crystal & case & functional & remark & core-level Hf 4f7/2 binding-energy shift (relative to the substrate's own line) [eV] & initial-state part of the Hf 4f7/2 shift (relative to the substrate's own line) [eV] & final-state (screening) part of the Hf 4f7/2 shift (relative to the substrate's own line) [eV] \\
\hline
hydroxylated m-HfO$_2$($\bar{1}$11) with terminal and bridging OH coverages of 2.3 and 2.3 nm⁻² & surface Hf atom (bonded to 6 O and H; 1.7 Å below the adsorbate-free surface's top heavy atom; one of 2 alike) beside intact adsorbed SiH2(NMe2)2, adsorption density 0.76 nm⁻² & r²SCAN ΔSCF on r²SCAN+rVV10 geometries & its lab check passed, but had no case like this; a bond of the surface opens; less sure for a transition metal in a compound & -0.02 & -0.07 & 0.05 \\